Calculated properties

HSE06-D3(BJ)//r2SCAN+rVV10 gives dimethylbis(methylcyclopentadienyl)hafnium adsorbed on amorphous WO3 with 4.1 OH per nm² (a model of tungsten's native oxide) (1.46 nm² cell) (remark: not checked against measurements; one patch of a glass that a learned potential made) a molecular adsorption energy (negative if bound) of -0.95 eV.

r2SCAN+rVV10 predicts that single Sn atom on freestanding 1H-phase MoSe2 monolayer with both Se atoms removed from each of two neighbouring columns (where it lands) has an atoms-in-molecules (AIM) charge on Sn of 0.44 e, a Hirshfeld-partitioned spin magnetization on Sn of 0.00 Bohr magnetons, a total magnetization of 0 Bohr magnetons and a distance of closest approach between Sn and Mo atoms of 2.83 angstrom.

r²SCAN predicts that a freestanding [110]-oriented nanowire, 0.65 nm in diameter, of tetragonal tantalum phosphide (TaP) (I41md) (10 atoms per repeat, as Ta5P5) (remark: partly reconstructed from the ideal cut) has a mean change in bond length after relaxation, relative to the as-cut structure of 5.3 % and a maximum transverse internuclear separation d_max in the wire of 4.8 angstrom.

ωB97M-V//ωB97X-D3(BJ) predicts that dissociative electron attachment to gas-phase TiCl4(OH2) yielding TiCl3(OH2)⁻ + Cl (remark: not checked against measurements; far from the other functionals) has a 0 K thermochemical limit for the reaction of 1.15 eV.